DFT results

crystal & symmetry & system & method & density of states within about 0.2 eV of the Fermi level [states/eV per atom] & spin polarisation near the Fermi level [%] & largest spin moment on one atom [μB] \\
\hline
Co2Gd2B3C & #1 & external pressure of 1.5 GPa & DFT-PBEsol & 0.616 & -4.79 & 6.935 \\